Calculated properties

Formula  Space group  Theory  Compression modulus [GPa]
PbMg(CO3)2  R-3  r²SCAN  91
CsBaInThTe5  Cmc21  r2SCAN+rVV10  20
orthorhombic intermetallic YAu  #63  GGA-PBE  82
triclinic silver palladium fluoride (AgPdF6)  #2  r²SCAN  36
tetragonal barium rhodium germanide (BaRh2Ge2)  #139  r²SCAN  71
monoclinic C2N3Na  #5  r²SCAN  42
hexagonal hafnium zirconium oxide (HfZrO2)  #174  r²SCAN  216
orthorhombic molybdenum iron phosphide (MoFeP)  #62  r²SCAN  284